GeSiSn2 (#156), neutral Sn vacancy (next to 1 Ge and 3 Sn), relative to the pure elements, supercell of 36 atoms; DFT (PBE); defect formation energy: -0.03 eV